According to HSE06//r2SCAN+rVV10, the removal of one surface atom as MgF2(g) on MgO(111) surface after fluorination (13.1 F in bridging sites per nm²) and adsorption of 1.1 HF per nm² (0.92 nm² cell) (remark: not checked against measurements; an upper bound) has an energy cost of removal at the easiest site found, with any ligands abstracted from the surface of 5.01 eV.